Q: What does DFT (PBEsol) give for Zr3WRu2Si3 [Amm2]?
A: The lattice constant a is 3.499 Å, the lattice constant b is 11.78 Å, the lattice constant c is 6.908 Å, the density is 8.679 g/cm³, the mean distance to the nearest neighbour is 2.565 Å and the shortest distance between two atoms is 2.421 Å.

Q: What does DFT (PBEsol) give for the scandium niobium aluminum antimonide ScNbAl₂Sb₂ [F222]?
A: The lattice constant a is 5.331 Å, the lattice constant b is 9.167 Å, the lattice constant c is 9.477 Å, the density is 6.244 g/cm³, the mean distance to the nearest neighbour is 2.818 Å and the mean distance from Nb to its 14 nearest neighbours is 3.140 Å.

Task: estimate the rev-vdW-DF2 result for GeBiSbTe₄ [P2₁/m].
Answer: lattice constant a 7.504 Å, lattice constant b 4.323 Å, lattice constant c 13.95 Å, density 6.817 g/cm³, mean distance to the nearest neighbour 2.989 Å and β of the conventional cell 100.4 °

Task: estimate the DFT (r2SCAN) result for antifluorite Mg₂Si.
Answer: lattice constant a 6.328 Å
As measured, it has a = 6.39 Å (fluorite, X-ray powder diffraction).

Task: estimate the DFT (PBEsol) result for ZrGe₃O₈ [Pmmm].
Answer: lattice constant a 2.970 Å, lattice constant b 6.429 Å and lattice constant c 6.492 Å

Q: What does DFT (r2SCAN) give for the point defect Br_S (site 1 of 2) in ordered HgS₀.₅Se₀.₅ [P3m1] (1/8 substitution)?
A: The lattice constant a is 4.317 Å, the lattice constant c is 14.13 Å, the mean distance from the doped site to its 4 nearest neighbours is 2.991 Å and the change in volume per atom is 2.638 %.

Task: estimate the PBE+D3(BJ) result for Se [P3₁21].
Answer: lattice constant a 4.042 Å and lattice constant c 5.133 Å
In experiments on it, a = 4.36, c = 4.95 Å (gray, 298 K).

Q: What does DFT (PBE) give for the zirconium titanium nitride ZrTiN [Cmmm]?
A: The lattice constant a is 7.029 Å, the lattice constant b is 7.677 Å, the lattice constant c is 3.175 Å, the density is 5.935 g/cm³, the mean distance to the nearest neighbour is 2.158 Å and the shortest distance between two atoms is 2.113 Å.

Q: What does rVV10 give for the point defect W_Nb in vanadium niobium sulfide VNbS₄ [P-6m2] (1/4 substitution)?
A: The lattice constant a is 3.280 Å, the lattice constant c is 12.14 Å, the mean distance from the doped site to its 6 nearest neighbours is 2.447 Å and the change in volume per atom is -1.042 %.

Task: estimate the DFT (PBE) result for O substituting for N (site 4 of 6) in GaAl5N6 [Cm] (5.56% O).
Answer: lattice constant a 11.55 Å, lattice constant b 3.154 Å, lattice constant c 7.469 Å, mean distance from the doped site to its 4 nearest neighbours 1.981 Å and change in volume per atom 1.306 %

Q: What does DFT (r2SCAN) give for rock-salt SnSe?
A: The lattice constant a is 6.019 Å.
Measurements on it find a = 6.02 Å (halite, 298 K).

Q: What does DFT (r2SCAN) give for PbMg₅S₂Se₄ [Cm]?
A: The lattice constant a is 18.12 Å, the lattice constant b is 4.179 Å, the lattice constant c is 8.682 Å, the density is 3.667 g/cm³, the mean distance to the nearest neighbour is 2.536 Å and the β of the conventional cell is 102.4 °.

Task: estimate the rev-vdW-DF2 result for the point defect In_Hf in WHfSTe₃ [P3m1] (1/4 substitution).
Answer: lattice constant a 3.608 Å, lattice constant c 13.74 Å, mean distance from the doped site to its 3 nearest neighbours 2.685 Å and change in volume per atom 0.918 %

Task: estimate the DFT (LDA) result for the point defect Nb_Ta (6-fold site) in tantalum vanadium nitride Ta₂VN₃ [P-6] (8.33% Nb-doped, under -2.25% (0001) epitaxial strain).
Answer: lattice constant a 4.943 Å, lattice constant c 2.831 Å, mean distance from the doped site to its 6 nearest neighbours 2.103 Å and change in volume per atom -0.050 %

Q: What does DFT (PBE) give for the indium copper oxide InCu₇O₄ [P2/m]?
A: The lattice constant a is 4.421 Å, the lattice constant b is 5.940 Å and the lattice constant c is 6.832 Å.

Task: estimate the DFT (PBEsol) result for the point defect O_N in w-BN (1/18 substitution).
Answer: lattice constant a 2.548 Å, lattice constant c 4.213 Å, mean distance from the doped site to its 4 nearest neighbours 1.664 Å and change in volume per atom 0.608 %